Simulation summary

Within rev-vdW-DF2, HCO adsorbed on Rh(211) precovered with 5.6 Cl per nm² (1.07 nm² cell) is found to have a minimum adsorbate–surface C–Rh distance of 2.07 Å, a minimum adsorbate–surface O–Rh distance of 2.09 Å, a r(C–H) within the adsorbate of 1.11 Å and a r(C–O) within the adsorbate of 1.29 Å.